First-principles data

crystal & system & functional & remark & result \\
\hline
CH3C adsorbed on Si-terminated CoSi2(111) & - & r2SCAN+rVV10//rev-vdW-DF2 & the same calculation in rev-vdW-DF2 missed its lab check & formation energy with CH$_4$(g) and H$_2$(g) as reference states 2.53 eV \\
4H-SiC (000-1) surface with the remaining sites H-covered & reaction CH3* → CH2* + H* (decomposition of an adsorbed fragment; the group's H moves to a surface C atom that is two bonds from its site) at two neighbouring top atoms (C-CH3 and bare C), 0.98 nm² cell & r2SCAN+rVV10 & this method missed its lab check on barriers & activation energy E$_a$ 1.34 eV; reverse barrier height E$_b$,rev 1.52 eV \\
oxidative reaction of the HO$_2$⁻ ion with the Ge–Ge linkage of Ge(GeH$_3$)F$_2$–GeH$_3$ (a molecular model of germanium) in aqueous medium & 3 further explicit waters, etchant at 1 mol/L, multistep oxidation & ωB97M-V/C-PCM//B3LYP-D4 & this method missed its lab check; probably too high, as this functional overestimates saddles with a long O-O bond; ωB97M-V's barriers for Ge and SiGe are far above those from measured etch rates & ΔG‡ at 25 °C (maximum rise in G from the reactants or any prior on- or off-path minimum) 97.2 kJ mol⁻¹; base-10 logarithm of the per-bond Eyring rate in s⁻¹ at 25 °C and an etchant concentration of 1 mol L⁻¹ -4.2 \\
gas-phase dissociative ionization e⁻ + ZnCl(hmds) → Zn(hmds) + Cl⁺ + 2 e⁻ & hmds: bis(trimethylsilyl)amido & PBE0-D3(BJ)//ωB97X-D3(BJ) & not checked against measurements & thermodynamic energy threshold E$_{thr}$ at 0 K 17.55 eV \\